DFT results

PBE0-D3(BJ) on r²SCAN+rVV10 geometries predicts that one N2 molecule in organosilicate glass (SiCOH) with one methyl group to three Si (modelled as Si30C10O55H30) (at one cell's bottleneck, centred 2.17 Å from the nearest atom of the undisturbed glass, closest contact N to H 2.44 Å) (remark: not checked against measurements; the glass is a bond-switching model; what the saddle joins is unconfirmed; the barrier is only a lower bound for its path) has a permeation barrier (highest point on the lowest-barrier path through the glass, relative to the free gas) of 0.48 eV and a migration barrier from the lowest-energy site to the highest saddle point on the most favorable path through the glass of 0.76 eV.
harmonic transition-state theory on rev-vdW-DF2 gives the reaction Al(C2H5)3Cl* + Ti(N(CH3)2)2Cl* → Ti(N(CH3)2)2(C2H5)Cl* + Al(C2H5)2Cl* on Al-terminated γ-TiAl(110) (remark: this method missed its lab check on barriers; DFT didn't follow the whole path) a log10(kf/s⁻¹) at 200 °C, per site at unit coverages of -0.2, a log10(kf/s⁻¹) at 300 °C, per site at unit coverages of 2.0, a log10(kf/s⁻¹) at 400 °C, per site at unit coverages of 3.5 and a base-10 logarithm of the per-site reverse rate constant in s⁻¹ at 300 °C and unit coverages of 1.6.
DFT-r2SCAN gives interstitial H in amorphous InGaZnO4 (charge +1, as a hydroxyl whose O is bonded to Zn at 1.99 Å, In at 2.18 Å, Zn at 2.31 Å, with the next O 2.0 Å from H) (remark: a learned potential made the glass; this method's wavenumbers just missed their lab check) an O-H stretching frequency in the harmonic approximation of 3482 1/cm, a d(O–H) of 0.978 Å and a Bader net charge on hydrogen of 0.58 e.
LAK on r²SCAN geometries gives an O atom (bonded to 2 Ga; to 3 Ga without the defect; 3.50 Å from the defect) at interstitial H (charge +1; as a hydroxyl; nearest metals Ga at 2.3 Å, Ga at 2.4 Å, Ga at 2.5 Å, Ga at 2.8 Å and Ga at 3.4 Å) in a-In-Ga-O (cation ratio In:Ga = 1:5) (remark: such values missed their lab check; a learned potential made the glass; includes a lasting rearrangement of the glass; the sign means little, as η is near 1) a nuclear quadrupole coupling constant C_Q of ¹⁷O of 4.10 MHz.
r²SCAN+rVV10 predicts that a polar o-phase (Pca21) ZrO2 (111) film with 5 layers of metal ions and vacuum on both sides (in-plane variable-cell relaxation, area A taken as cut, bare surfaces, polar axis ∥ [001]) (remark: this method missed its lab check) has a Δd_1,2/d_bulk (cation layers counted from the positive-polarization face) of 0.8 %, a Δd_2,3/d_bulk (cation layers counted from the positive-polarization face) of 1.9 %, a Δd_3,4/d_bulk (cation layers counted from the positive-polarization face) of 1.9 % and a Δd_4,5/d_bulk (cation layers counted from the positive-polarization face) of 1.3 %.
HSE06 ΔSCF on r²SCAN geometries gives interstitial Au in alpha-quartz SiO2 (P3221) (charge +1, atom: Si with 4 O at 1.59 to 1.69 Å, 2.9 Å from the defect) (remark: such values missed their lab check; the frozen core may make Si's shifts 10 to 20% too large) a Si 2p XPS chemical shift relative to the defect-free host of 1.30 eV.
transition-state theory on optB88-vdW//r²SCAN+rVV10 predicts that the reaction C2H5O* + H2O → EtOH + OH* at a full inhibitor layer of ethanol (bound by EtOH → C2H5O* + ½ H2; 5.9 per nm²) on clean Mo(110) (lateral cell area 1.54 nm², under 10 Pa of gas) (remark: r2SCAN+rVV10 missed its lab check on layers' densities and losses; a barrierless path may exist; includes a rearrangement of the surface; the loss may only thin the layer; the reference surface relaxed to a lower form) has a log10 of the net rate per site in s⁻¹ at 150 °C, ignoring competing reactions of 2.0, a log10 of the net rate per site in s⁻¹ at 250 °C, ignoring competing reactions of 2.7, a log10 of the net rate per site in s⁻¹ at 350 °C, ignoring competing reactions of 3.1 and a log10 of the net rate per site in s⁻¹ at 450 °C, ignoring competing reactions of 3.3.
rev-vdW-DF2 gives adsorbed BF2 on Rh(111) (remark: this method missed its lab check) a formation energy (gas-phase references: HF, BH3, H2) of -3.54 eV.
scalar-relativistic r²SCAN gives an isolated pair of neutral Re and Hg atoms (lowest electronic state found, positive if the Hg end is positive) an electric dipole moment μ(r = 0.45 Å) of 0.40 D, an electric dipole moment μ(r = 0.5 Å) of -2.08 D, an electric dipole moment μ(r = 0.6 Å) of -3.84 D, an electric dipole moment μ(r = 0.7 Å) of -1.37 D, an electric dipole moment μ(r = 0.8 Å) of -0.64 D and an electric dipole moment μ(r = 0.9 Å) of -0.37 D.
HSE06 on r²SCAN+rVV10 geometries gives an unsupported (111) nanosheet comprising 2 cationic layers of m-HfO2 (P21/c) (4 O per face in a 49 Å² surface unit cell, each replaced with 2 F) (remark: not checked against measurements; it may have no barrier to the lower form; only metastable; the k-mesh can miss a band edge) a χ (bulk CBM, two-surface average) of 5.38 eV.
ωB97X-D3(BJ) predicts that gaseous Ni(MeCp)(allyl)⁻ (doublet, anion of: (allyl)(methylcyclopentadienyl)nickel) has a distance from the Ni centre to the nearest ligand C atom of 1.960 Å, a longest Ni–C distance from the central atom to a ligand of 2.584 Å and a MeCp-Ni-allyl angle of 170 degrees.
DFT (LDA) predicts that rutile TiO2 with 1 Ti replaced by Mg and 2 by Ta in a supercell of 8 formula units (lowest-energy configuration found, zero stress, space group Imm2, ideal rutile axes a ≤ b) (remark: not checked against measurements) has an a-axis lattice constant of 4.603 Å, a unit-cell edge length b of 4.603 Å, a cell length c of 2.967 Å, a volume per formula unit of 31.43 Å³ and a maximum deviation from 90° of the angles between lattice vectors of 0.1 degrees.